Computed values

crystal  space group  system  theory  remark  single-grain lattice thermal conductivity κl (a axis, 100 nm grain) [W m⁻¹ K⁻¹]  κL along b in a single 100 nm grain [W m⁻¹ K⁻¹]  lattice contribution to the thermal conductivity along c within one grain of size 100 nm [W m⁻¹ K⁻¹]
GdGaGe₂O₇  No. 14  at 300 K  DFT-r2SCAN  -  2.7  3.5  2.8
Sr3Bi2  R-3  at 600 K  r2SCAN+rVV10  metallic, and in good metals electrons carry most of the heat; the lattice part leaves out scattering by electrons, so may be too high  0.46  0.46  0.42
CuSeO₄·H₂O  No. 2  at 300 K  DFT-r2SCAN  -  2.8  2.5  2.6
Ca₂GaSbO₆  No. 14  at 600 K  DFT-r2SCAN  -  3.0  2.9  3.2
BPS₄  No. 23  at 300 K  r2SCAN+rVV10  -  23  0.87  1.2
CsGdZnTe₃  No. 63  at 300 K  r2SCAN+rVV10  -  1.4  0.35  0.89
GdRuO₄  No. 15  at 600 K  DFT-r2SCAN  -  3.3  2.5  3.5
Nb₂Ru₃Ge₂  No. 160  at 600 K  DFT-r2SCAN  -  5.5  5.5  4.5
BaNd₂NiO₅  No. 71  at 300 K  r2SCAN+U  -  2.6  1.7  1.3
SrGa₂Se₄  No. 66  at 300 K  r2SCAN+rVV10  -  2.9  1.5  1.3
hexagonal diamond Si  -  at 300 K  DFT-r2SCAN  -  41  41  36
Ba₄Cu₂O₇  No. 14  at 300 K  DFT-r2SCAN  -  2.4  2.4  2.5
Cu2FeSiS4  Pmn21  at 300 K  DFT-r2SCAN  -  2.6  2.4  2.8
ScAsO3  C2/c  at 600 K  DFT-r2SCAN  -  2.5  1.7  2.7
BaSrMnO₄  No. 107  at 600 K  r2SCAN+U  -  3.3  3.3  1.4
Ba₂CoSbO₆  No. 139  at 600 K  r2SCAN+U  -  1.9  1.9  2.9
PbS  P63mc  at 300 K  r2SCAN+rVV10  -  1.2  1.2  1.8
SrVO3Cl  Pnma  at 300 K  DFT-r2SCAN  -  1.2  4.1  1.3
Sr₂BiScO₆  No. 14  at 300 K  DFT-r2SCAN  -  2.5  2.4  2.6
Ca₆MnN₅  No. 193  at 300 K  DFT-r2SCAN  -  3.5  3.5  3.8
MgMoO₄  No. 63  at 600 K  DFT-r2SCAN  -  4.0  3.0  3.0
Li2ZnW2O8  P-1  at 300 K  DFT-r2SCAN  -  2.7  2.4  2.5
Ir₄Si₅  No. 11  at 600 K  DFT-r2SCAN  metallic, and in good metals electrons carry most of the heat; by r2SCAN, their part is 24 W/(m K) at 300 K; the lattice part leaves out scattering by electrons, so may be too high  3.1  2.7  2.8
Na₄BiPu₃S₈  No. 166  at 300 K  DFT-r2SCAN  -  1.9  1.9  0.75
orthorhombic BaH₂  -  at 300 K  DFT-r2SCAN  -  3.7  4.3  3.7
Y₄N₂SeS₂  No. 12  at 600 K  DFT-r2SCAN  -  1.9  3.8  2.2
CuTaO3  C2/m  at 300 K  DFT-r2SCAN  -  2.2  1.9  2.1
Cu2InGaSe4  I-42m  at 300 K  DFT-r2SCAN  -  3.0  3.0  2.2
Na₃Ca₂TaO₆  No. 70  at 600 K  DFT-r2SCAN  -  2.0  1.9  1.8
LuY₃O₆  No. 5  at 300 K  DFT-r2SCAN  -  4.9  4.5  4.5
Mn₂Si(P₂O₇)₂  No. 15  at 300 K  r2SCAN+U  -  1.9  1.8  2.1
Ca3Ga2P4  C2/c  at 300 K  DFT-r2SCAN  -  1.4  1.6  1.5